Computed values

Formula	Case	Functional	Remark	²H quadrupole coupling C_Q (eQV_zz/h) [MHz]	Asymmetry η$_{Q}$ of the quadrupole coupling tensor
a-InGaZnO (In:Ga:Zn = 1:1:2)	H atom (neighbours Zn at 1.66 Å (which has 3 O), Zn at 1.81 Å (3 O); nearest O at 2.61 and 2.87 Å) at an O vacancy holding one H (charge +1; as H on metal; the missing O was bonded to 1 In and 2 Zn; nearest metals Zn at 1.9 Å, Zn at 1.9 Å, In at 2.8 Å, Ga at 3.2 Å and Ga at 3.4 Å)	HSE06 on r2SCAN geometries	such values missed their lab check, which had only other elements; a learned potential made the glass; the sign means little, as η is near 1	0.039	0.91
a-InGaZnO (In:Ga:Zn = 2:1:2)	H atom (neighbours Ga at 1.52 Å (which has 3 O), In at 2.15 Å (5 O); nearest O at 2.23 and 2.49 Å) at an O vacancy with one H 3.5 Å away (charge -1; as H on metal; the missing O was bonded to 1 In, 1 Ga and 1 Zn; the metals nearest to the vacant site are Zn at 1.7 Å, In at 1.9 Å, In at 2.4 Å, Zn at 3.3 Å and In at 3.4 Å)	HSE06 on r2SCAN geometries	such values missed their lab check, which had only other elements; a learned potential made the glass; it may ionize in a larger cell; metals trap two of the electrons, and in HSE06 such forms are almost never as stable as charge +1	0.102	0.13